Q: What does SevenNet-0+D3(BJ) (machine-learned potential) give for NaLi3Ta2Nb2O12 [Cm]?
A: The average volume per atom is 14.8 A^3/atom.

Task: estimate the PW91 result for the (100) surface of Nb2AsP [Imm2] (5.0 Å film).
Answer: average DOS within approximately ±0.2 eV of the Fermi level 0.792 states/eV per atom

Q: What does DFT (PBEsol) give for the (110) IrCoAl2 surface [P4/mmm] (4.1 Å slab)?
A: The surface energy is 2.44 J m-2.

When bulk Al2O3 (α, R-3c) is measured, the band gap is 8.8 eV (300 K).
Q: What does r2SCAN meta-GGA give for the (11-20) surface of Al2O3 [R3m] (6.0 Å film)?
A: The theoretical E_gap is 4.83 eV.

Task: estimate the MS2 result for GeSi4C4Sn [R3m].
Answer: average DOS within approximately ±0.4 eV of the Fermi level 0.120 states/eV per atom

Q: What does DFT (PBEsol) give for a substitutional N impurity at the O site (site 3 of 3) in SiO2 [Ima2] (with 4.17% nitrogen)?
A: The unit-cell edge length a is 9.888 Å, the unit-cell edge length b is 8.632 Å, the lattice parameter c is 5.143 Å, the ⟨d⟩ from the doped site to its 2 NNs is 1.697 Å and the atomic volume change ΔΩ/Ω_0 is 0.434 %.

Q: What does r2SCAN meta-GGA give for a neutral O vacancy (site 3 of 6) in Hf3ZrO8 [Amm2] (24-atom cell, chemical potentials of the pure elements) (remark: doubtful: it includes the strain energy of another functional's geometry)?
A: The E_form is 6.37 eV.

Task: estimate the MACE-MPA-0 (machine-learned potential) result for the (11-20) surface of ScTaPd2Sn2 [R3m] (4.5 Å film).
Answer: surface energy 1.20 J m-2

Task: estimate the HSE06@PBE result for a two-dimensional crystal of InGaSeTe [R3m] (2-layer-thick film) (remark: doubtful).
Answer: E_vac − E_CBM 4.29 eV

Task: estimate the PET-OMat-S (machine-learned potential) result for PdNi2 [C2/c].
Answer: average volume per atom 12.4 A^3/atom

Q: What does DFT (PBEsol) give for a substitutional Al impurity at the Si site in CoNi3Si8 [Pm-3m] (with 12.5% aluminum) (remark: doubtful)?
A: The average DOS within approximately ±0.4 eV of the Fermi level is 0.230 states/eV per atom.

Q: What does DFT (PBEsol) give for the (111) gamma-Ni surface (14.0 Å slab)?
A: The mean nearest-neighbor separation is 2.435 Å, the slab thickness d between the centres of the outermost atoms is 11.94 Å and the minimum nearest-neighbour distance is 2.427 Å.

Task: estimate the DFT (PBE) result for the (100) Ga2Al3P3As2 surface [Imm2] (7.9 Å slab).
Answer: mean nearest-neighbor separation 2.376 Å, slab thickness d between the centres of the outermost atoms 6.589 Å and minimum nearest-neighbour distance 2.338 Å

Q: What does DFT (PBEsol) give for the (110) surface of TiTaSi4 [F222] (6.2 Å film)?
A: The vacuum work function is 4.28 eV.

Task: estimate the DFT (PBEsol) result for FePd [P63/mmc].
Answer: incompressibility 193 GPa

Task: estimate the r2SCAN meta-GGA result for Ti2SiGe [C2/m].
Answer: unit-cell edge length a 4.398 Å, unit-cell edge length b 3.667 Å, lattice parameter c 7.569 Å, density 5.360 g cm⁻³, mean nearest-neighbor separation 2.611 Å and lattice parameter β (conventional cell) 94.44 degrees

Q: What does optB88-vdW+U give for a sheet of CuInTe2 [P-4m2] (5 layers)?
A: The E_vac − E_VBM is 4.72 eV.

Task: estimate the DFT (PBEsol) result for SnSi2Ge3 [Imm2].
Answer: theoretical HOMO-LUMO gap 0.017 eV

Q: What does PBEsol+D3 give for Al5GaP3As3 [Cm] (remark: doubtful: it includes the strain energy of another functional's geometry)?
A: The enthalpy of mixing ΔH_mix from the R3m end members Al2PAs and Ga2PAs is 4.649 meV atom⁻¹.

Task: estimate the PW91 result for the (001) cubic ZrN surface (13.7 Å slab) (remark: doubtful: it includes the strain energy of another functional's geometry).
Answer: surface energy 1.41 J m-2

Q: What does DFT (PBE) give for Se substituting for Cl in Mg2PCl [R3m] (under +1.2% of biaxial strain in the (0001) plane (on the ordered crystal's own axes), 1 in 7) (remark: doubtful: the moment doesn't fit the electron count, so bands are partly filled on this k-mesh)?
A: The theoretical widest gap in the density of states around E_F is 0.571 eV and the theoretical HOMO-LUMO gap is 0.000 eV.

Q: What does DFT (PBE) give for a substitutional Al impurity at the Hf site in SnHfGe2 [R3m] (1 out of 7)?
A: The unit-cell edge length a is 4.301 Å, the lattice parameter c is 21.76 Å, the ⟨d⟩ from the doped site to its 4 NNs is 2.545 Å and the atomic volume change ΔΩ/Ω_0 is -1.502 %.

Q: What does DFT-LDA give for PbSn2SSe2 [P3m1]?
A: The isotropic shear modulus μ (Hill approximation) is 35.89 GPa, the VRH Young's modulus is 89.92 GPa, the C11 is 106.7 GPa, the C12 is 30.33 GPa, the C13 is 45.86 GPa and the C33 is 88.37 GPa.

Q: What does DFT (PBEsol) give for Sb substituting for Zn (site 3 of 6) in Zn6S4SeTe [P3m1] (1 in 18)?
A: The unit-cell edge length a is 3.891 Å, the lattice parameter c is 19.71 Å, the ⟨d⟩ from the doped site to its 4 NNs is 2.830 Å and the atomic volume change ΔΩ/Ω_0 is 1.975 %.